* MoRuSi(1 1 0) slab [#216], t_film = 10.2 Å: r2SCAN+rVV10 density of states within about 0.2 eV of the Fermi energy 0.556 states/eV per atom
* Ni2ZnGa(1 1 0) slab [#123], t_film = 8.1 Å: GGA-PBE density of states within about 0.2 eV of the Fermi energy 0.537 states/eV per atom
* gamma-MoC [P-6m2], (11-20) surface, 7.3 Å film: GGA-PBE density of states within about 0.2 eV of the Fermi energy 0.471 states/eV per atom
* HfTiNbN3 [#44]: GGA-PBEsol density of states within about 0.2 eV of the Fermi energy 0.364 states/eV per atom
* Ni4As3Bi(1 0 0) slab [#44], t_film = 3.7 Å: LDA density of states within about 0.2 eV of the Fermi energy 0.510 states/eV per atom
* ZrGa3(1 0 0) slab [#139], t_film = 3.9 Å: GGA-PBE density of states within about 0.2 eV of the Fermi energy 0.729 states/eV per atom
* NiAs2 [Fm-3m], (110) surface, 8.3 Å film: GGA-PBE density of states within about 0.2 eV of the Fermi energy 0.496 states/eV per atom
* PtNiGe(1 0 0) slab [#119], t_film = 5.8 Å: GGA-PBE (remark: doubtful) density of states within about 0.2 eV of the Fermi energy 0.384 states/eV per atom
* CaAg(0 1 0) slab [#63], t_film = 5.7 Å: LDA (remark: doubtful) density of states within about 0.2 eV of the Fermi energy 0.627 states/eV per atom
* ordered RuP0.5As0.5 [#26]: GGA-PBE density of states within about 0.2 eV of the Fermi energy 0.543 states/eV per atom, G_Hill 76.13 GPa, Young's modulus (Voigt–Reuss–Hill average) 198.1 GPa
* ReRu(10-10) slab [#164], t_film = 9.5 Å: GGA-PBEsol density of states within about 0.2 eV of the Fermi energy 0.902 states/eV per atom
* CoNiSi4(1 0 0) slab [#59], t_film = 3.8 Å: GGA-PBE density of states within about 0.2 eV of the Fermi energy 0.444 states/eV per atom